First-principles data

When Cu<sub>2</sub>GaSr in R-3m (wavelength: 497, thickness: 10) is calculated with DFT (r2SCAN), the polarised reflectance contrast ΔR at 497 nm is 28 points.